Computed values

Formula	Case	Functional	Remark	Result
methylated a-SiO2 representing SiOCH, with surface densities of 2.8 nm⁻² for Si-CH3 and 1.4 nm⁻² for OH	reaction OH* + BuSH → SBu* + H2O (BuSH = butanethiol), 1.45 nm² periodic slab, gas held at 10 Pa	transition-state theory on rev-vdW-DF2//r2SCAN+rVV10	this method missed its lab check on sticking probabilities; one patch of a glass that a learned potential made; the slab may have a lower form; with estimated vibrations	log₁₀ of the net reaction rate per surface site (s⁻¹) at 150 °C, side reactions ignored -12.6; log₁₀ of the net reaction rate per surface site (s⁻¹) at 250 °C, side reactions ignored -10.5; log₁₀ of the net reaction rate per surface site (s⁻¹) at 350 °C, side reactions ignored -9.0; log₁₀ of the net reaction rate per surface site (s⁻¹) at 450 °C, side reactions ignored -7.9
amorphous Si3N4 with 4.3 NH2 and 4.3 NH per nm²	reaction [C2H3O2]* + Hf(OiPr)4 → OiPr* + [C2H3O2]Hf(OiPr)3 (Hf(OiPr)4 = tetraisopropoxohafnium) at a full inhibitor layer of acetic acid (bound by AcOH + NH2* → C2H3O2* + NH3; 4.3 per nm²), 1.16 nm² cell, gas at 10 Pa	transition-state theory on optB88-vdW//r2SCAN+rVV10	not checked against measurements; crowded by its periodic images; its edge-sharing tetrahedra may be unusually reactive; one patch of a glass that a learned potential made; the slab has a lower form; with estimated vibrations	log₁₀ of the net reaction rate per surface site (s⁻¹) at 150 °C, side reactions ignored -21.1; log₁₀ of the net reaction rate per surface site (s⁻¹) at 250 °C, side reactions ignored -18.4; log₁₀ of the net reaction rate per surface site (s⁻¹) at 350 °C, side reactions ignored -16.5
bare ruthenium(0001)	reaction CCTBA → Co2(CO)5(C6H10)* + CO* (CCTBA = dicobalt hexacarbonyl tert-butylacetylene), 1.01 nm² periodic slab, gas held at 10 Pa	transition-state theory on rev-vdW-DF2//r2SCAN+rVV10	this method missed its lab check on sticking probabilities; a lower path may exist; other bonds change too; the adsorbed molecule has a nearly broken bond; the product can fall back, so it assumes a further step that takes 1 s; with estimated vibrations	log₁₀ of the net reaction rate per surface site (s⁻¹) at 150 °C, side reactions ignored 4.1; log₁₀ of the net reaction rate per surface site (s⁻¹) at 250 °C, side reactions ignored 3.8; log₁₀ of the net reaction rate per surface site (s⁻¹) at 350 °C, side reactions ignored 3.4; log₁₀ of the net reaction rate per surface site (s⁻¹) at 450 °C, side reactions ignored 3.1